First-principles data

Formula  Symmetry  Case  Theory  Remark  Electron effective mass [electron masses]  experiment
Cd₅Hg₃S₇Se  P3m1, no. 156  lattice fixed to that of Hg₃Zn₅S₇Se  hybrid DFT (HSE06)  -  0.14  -
Rb3Cl2Br  P-3m1  on the lattice of K3Cl2Br  DFT-PBEsol  -  0.37  -
Li₁₀SiP₂Se₁₂  P4₂mc, no. 105  under uniaxial strain of +1% in the [100] direction  hybrid DFT (HSE06)  -  0.46  -
CdZn₂Te₃  Cmc2₁, no. 36  -  DFT (r2SCAN)  -  0.11  -
C₄H₁₂Si  Pnma, no. 62  at 8 gigapascals  r2SCAN+D3(BJ)  -  0.58  -
BaPbHgO2Cl2  Cm  on the lattice of BaPbHgO2Br2  hybrid DFT (HSE06)  -  0.80  -
Ti₂Pb₃O₅F₄  I4/mmm, no. 139  at 16 gigapascals  DFT (r2SCAN)  -  0.64  -
InCs₂Sb  P2₁/m, no. 11  +1% strain along [010], no Poisson relaxation  revTPSS  doubtful  1.01  -
BiScNa₂Se₂S₂  P2/m, no. 10  (001)-plane biaxial strain: +1.5%, cell clamped out of plane  DFT (r2SCAN)  doubtful  0.86  -
Al₃ScS₄F₄  P3m1, no. 156  lattice fixed to that of Al₃GaS₄F₄  rVV10  -  0.98  -
Kr  Fm-3m, no. 225  (111) in-plane biaxial strain of +2%  r2SCAN+D3(BJ)  -  0.48  unstrained Kr (solid, Fm-3m): electron mass 0.5 m_e (from Wannier series of methyl iodide impurity, impurity absorption spectra)
Pb₄MgS₅  R-3m, no. 166  -  DFT (LDA)  doubtful: the gap is so narrow that the bands may be inverted  0.25  -
Ta₂La₃Y₃O₁₄  C2, no. 5  -  DFT (r2SCAN)  doubtful  1.21  -
Pt₂SrBaO₆  P3m1, no. 156  -  mBEEF  -  2.68  -
InAl₅P₂As₄  P3m1, no. 156  under uniaxial strain of +2% in the [1-100] direction  DFT-PBEsol  -  0.34  -
Sn₃TeSeS₄  -  atomically thin sheet  DFT-PBEsol  doubtful  0.34  -